SnTiO4 [I41md] was studied in rigid-ion Morse (force field), where its cell volume per atom equals 11.2 Å^3/atom.
A free-standing 2D crystal of orthorhombic germanium carbide [Imm2, no. 44] (layer count 1) was studied in rev-vdW-DF2 (remark: doubtful), where its density of states within about 0.2 eV of the Fermi energy equals 0.301 states/eV per atom.
Te substituting for Br in CdI2-type MgBr2 [P-3m1] (under -0.5% of biaxial strain in the (0001) plane, 1 in 18) was studied in r²SCAN+D4 (remark: doubtful: it includes the strain energy of another functional's geometry), where its ΔE_sub equals 3.49 eV.
trigonal InGaPSb (11-20) [P3m1, no. 156] (thickness t = 4.2 Å) was studied in DFT (PBEsol), where its computed minimum direct band gap equals 1.591 eV.
Within DFT (PBEsol), orthorhombic Ba₂PdO₃ [Immm, no. 71] is found to have a density of states within about 0.4 eV of the Fermi energy of 0.203 states/eV per atom.
Within DFT (PBEsol), a neutral Si vacancy (site 1 of 2) in trigonal dipalladium silicide [P31m, no. 157] (supercell of 27 atoms, under silicon-rich conditions) (remark: doubtful) is found to have an E_form of 2.88 eV.
A sheet of GeSb2SeTe3 [R3m] (1 layer) was studied in HSE03, where its computed minimum direct band gap equals 0.449 eV.
Within DFT (PBEsol), orthorhombic Hf₂SiGeO₈ [Immm, no. 71] (remark: doubtful: it includes the strain energy of another functional's geometry) is found to have an alloy formation enthalpy from the Cmmm parent compounds HfSiO₄ and HfGeO₄ of 0.095 meV per atom.
rhombohedral germanium monotelluride was studied in SCAN (remark: doubtful: it includes the strain energy of another functional's geometry), where its formation energy per atom equals -0.05 eV/atom. Experimentally, GeTe (R3m) has a formation enthalpy of -32.64 kJ/mol (298 K).
A slab cut parallel to the (010) plane of TiPtSi₂ (approximately 11 Å thick, indexed in the ordered unit cell, with Al on the outermost Si sites) was studied in rVV10, where its density of states within about 0.2 eV of the Fermi energy equals 0.750 states/eV per atom.
Within DFT (PBE), orthorhombic SnGeO₄ (100) [Cmmm, no. 65] (thickness t = 16.3 Å) is found to have a surface energy γ of 0.98 J/m^2.
monoclinic SnGeTe₃ [P2₁/c, no. 14] was studied in rVV10, where its average Te nearest-neighbor distance equals 2.667 angstrom.
Within SCAN, orthorhombic zirconium orthogermanate (100) [Cmmm, no. 65] (thickness t = 13.1 Å) (remark: doubtful: it includes the strain energy of another functional's geometry) is found to have a surface energy γ of 1.05 J/m^2.
Within PET-OMat-S (machine-learned potential), In4AlP2As3 [R3m] is found to have an elastic stiffness c44 of 25.81 GPa, an isotropic Poisson ratio (VRH) of 0.272, a HV (empirical estimate) of 4.410 GPa, a polycrystalline P-wave velocity of 4.436 km s⁻¹, a transverse elastic wave velocity in the polycrystal of 2.482 km s⁻¹ and a Debye temperature ΘD from the average sound velocity of 273.9 K.
Within DFT (PBEsol), tetragonal CsAgF₃ (100) [I4/mcm, no. 140] (thickness t = 6.3 Å) is found to have a density of states within about 0.2 eV of the Fermi energy of 0.186 states/eV per atom.
Within PET-OMAD-S (machine-learned potential), hexagonal HgSn₃ (0001) [P6₃/mmc, no. 194] (thickness t = 5.5 Å) is found to have a surface energy γ of 0.31 J/m^2.
cubic elemental sodium (001) [Pm-3n, no. 223] (thickness t = 14.1 Å) was studied in DFT (PBE) (remark: doubtful), where its average nearest-neighbor distance equals 3.424 angstrom and its minimum interatomic distance equals 3.307 angstrom.
A neutral Ga interstitial in monoclinic GaAl₄Sb₅ [Cm, no. 8] (supercell of 30 atoms) was studied in DFT (PBE), where its maximum atomic displacement in the host lattice equals 0.086 angstrom.
Within DFT (PBEsol), a free-standing 2D crystal of rhombohedral TiGaCl₆ [R3, no. 146] (2-layer stack) is found to have a valence band maximum below the vacuum level of 5.55 eV.
AlNO4 [I-4] was studied in DFT (PBEsol), where its computed electronic band gap equals 5.62 eV.
Within PBE0@PBE, tetragonal NaInTe₂ (101) [I4/mcm, no. 140] (thickness t = 5.4 Å) is found to have a computed electronic band gap of 2.45 eV.
Within rev-vdW-DF2, rhombohedral TaAsCl [R3m, no. 160] is found to have a cell volume per atom of 19.9 Å^3/atom.
Within DFT (PBE), Sn substituting for Ga (site 1 of 2) in GaAl2N3 [R3] (1 in 8) (remark: doubtful) is found to have a total spin magnetic moment of the cell of 0.480 μB and a maximum site-projected spin moment of 0.087 μB.
Within rev-vdW-DF2, tetragonal Cd₂ZnS₂Se (100) [I-4m2, no. 119] (thickness t = 6.1 Å) (remark: doubtful: it includes the strain energy of another functional's geometry) is found to have a surface energy γ of 0.51 J/m^2.